With HSE06, we obtain for BaSeF6 (space group C2) (lattice parameters set to BaSF6 values) an optical absorption threshold at 10 per micron of 6.211 eV, a R at 589 nm of 6.228 %, a RI at 589 nm of 1.665, an extinction coefficient at 589 nm of 0.000, a RI at 193 nm of 2.617 and an extinction coefficient at 193 nm of 0.794.